Compound; Space group; System; Theory; Calculated minimum direct band gap [eV]
monoclinic HfZrO4 (HZO); Pc, #7; -1.5% biaxial strain in the (100) plane; PBE; 3.828